Computed values

TiTaRu$_{2}$ (space group Fm-3m), at p = 6 GPa
functional: DFT (PBE)
length of lattice vector a: 6.206 Å
calculated density: 11.98 g/cm³
average nearest-neighbor distance: 2.687 Å
shortest Ti–neighbor distance in the first coordination shell: 2.687 Å
longest Ti bond length in the first coordination shell: 2.687 Å
relative volume change: -2.402 %

Eu$_{2}$In$_{2}$O$_{5}$ (space group Pbam)
functional: PBE+U
length of lattice vector a: 5.855 Å
unit-cell parameter b: 11.84 Å
lattice parameter c: 4.134 Å